cubic Zr<sub>3</sub>VO<sub>8</sub> in Pm-3m, at a pressure of 8 GPa by hybrid DFT (HSE06) → maximum local spin moment 0.990 μB
Rb2MnSe2 in Ibam, on the lattice of Rb2MnS2 by DFT-PBEsol → maximum local spin moment 4.083 μB
monoclinic Rb<sub>2</sub>ZnV<sub>2</sub>O<sub>7</sub> in Cc by PBE+U → maximum local spin moment 0.000 μB
hexagonal Rb<sub>3</sub>VF<sub>8</sub> in P6<sub>3</sub>mc by PBE+U → maximum local spin moment 0.000 μB
LaNdO3 in P3m1, +1.6% biaxial strain in the (0001) plane by DFT (LDA) → maximum local spin moment 2.808 μB, strain energy per atom 5.569 meV per atom, average of the two in-plane principal stresses (tension taken as positive) 3.811 GPa
Bi2FeAlO6 in P4/mmm, at 12 GPa by revPBE (remark: doubtful) → maximum local spin moment 2.130 μB
RuBr<sub>3</sub>, 2D sheet by DFT (r2SCAN) → maximum local spin moment 0.721 μB
BaMnPAs in I4/mmm by TPSS → maximum local spin moment 3.060 μB